PBE0-D3(BJ)//ωB97X-D3(BJ) gives the gas-phase dissociative electron attachment e⁻ + W(C2H4)(CO)4 → W(CO)4⁻ + C2H4 (remark: not checked against measurements) a thermochemical threshold at 0 K of -0.22 eV.